amorphous indium gallium zinc oxide with an atomic ratio of In:Ga:Zn = 1:3:6, Zn atom (bonded to 4 O; 2.62 Å from the defect) at interstitial H (charge -1; as a hydroxyl; nearest metals Zn at 2.6 Å, Zn at 2.6 Å, Zn at 2.6 Å, Ga at 2.6 Å and Zn at 2.8 Å)
functional: r2SCAN
remark: not checked against measurements; a learned potential made the glass; it may ionize in a larger cell; metals trap two of the electrons, and in HSE06 such forms are almost never as stable as charge +1; includes a lasting rearrangement of the glass; without the cell's charged background, about 0.2 eV higher per unit of positive charge; with the core hole its sign may differ
initial-state Zn 1s core-level binding energy shift relative to the Zn average in the defect-free film: 0.42 eV
Zn 1s binding energy shift in the initial-state approximation, relative to the same atom without the defect: 0.12 eV

amorphous In-Zn oxide (In:Zn = 1:2), Zn atom (bonded to 4 O; 2.74 Å from the defect) at an O vacancy holding one H (charge -1; as H on metal; the missing O was bonded to 2 In and 2 Zn; nearest metals Zn at 1.9 Å, In at 2.1 Å, In at 2.3 Å, Zn at 2.7 Å and Zn at 3.2 Å)
functional: r2SCAN
remark: not checked against measurements; a learned potential made the glass; it may ionize in a larger cell; metals trap two of the electrons, and in HSE06 such forms are almost never as stable as charge +1; without the cell's charged background, about 0.2 eV higher per unit of positive charge; with the core hole its sign may differ
initial-state Zn 1s core-level binding energy shift relative to the Zn average in the defect-free film: 0.09 eV
Zn 1s binding energy shift in the initial-state approximation, relative to the same atom without the defect: 0.08 eV

amorphous oxide of Ga and Zn in the atomic ratio 1:5, Zn atom (bonded to 4 O; 3.88 Å from the defect) at an O vacancy (charge 0; the missing O was bonded to 1 Ga and 2 Zn; nearest metals Ga at 1.5 Å, Zn at 1.5 Å, Zn at 1.8 Å, Ga at 3.1 Å and Zn at 3.2 Å)
functional: r2SCAN
remark: not checked against measurements; a learned potential made the glass; with the core hole its sign may differ
initial-state Zn 1s core-level binding energy shift relative to the Zn average in the defect-free film: -0.28 eV
Zn 1s binding energy shift in the initial-state approximation, relative to the same atom without the defect: 0.05 eV

amorphous oxide of In and Zn in the atomic ratio 1:5, Zn atom (bonded to 4 O; 3.77 Å from the defect) at an O vacancy holding two H (charge 0; as two H on metals; the missing O was bonded to 2 In and 2 Zn; nearest metals Zn at 2.1 Å, Zn at 2.1 Å, In at 2.2 Å, In at 2.8 Å and Zn at 3.2 Å)
functional: r2SCAN
remark: not checked against measurements; a learned potential made the glass; with the core hole its sign may differ
initial-state Zn 1s core-level binding energy shift relative to the Zn average in the defect-free film: -0.43 eV
Zn 1s binding energy shift in the initial-state approximation, relative to the same atom without the defect: -0.12 eV

amorphous oxide of Ga and Zn in the atomic ratio 1:1, Zn atom (bonded to 4 O; 2.65 Å from the defect) at interstitial H (charge -1; as H on metal; nearest metals Zn at 1.7 Å, Ga at 1.8 Å, Zn at 2.6 Å, Ga at 2.7 Å and Zn at 2.7 Å)
functional: r2SCAN
remark: not checked against measurements; a learned potential made the glass; usually not the lowest form at this charge; without the cell's charged background, about 0.2 eV higher per unit of positive charge; with the core hole its sign may differ
initial-state Zn 1s core-level binding energy shift relative to the Zn average in the defect-free film: 0.27 eV
Zn 1s binding energy shift in the initial-state approximation, relative to the same atom without the defect: 0.04 eV